formula; symmetry; case; functional; remark; Fermi contact hyperfine constant of ⁷⁵As [MHz]; ⁷⁵As dipolar hyperfine coupling A_dip (A∥ = A_iso + 2A_dip) [MHz]
zinc-blende GaAs; F-43m; Ir on Ga's site, charge +1, spin 1/2, about C3v symmetry, nucleus: As with 4 Ga at 2.45 to 2.46 Å, 6.22 Å from the atom with the most spin, mean of 3 alike; PBEsol on HSE06 geometries; "sensitive to the k-mesh; the isotropic part lacks core polarization; in a test radical the isotropic part was over 25% off the all-electron value"; 51.0; 5.68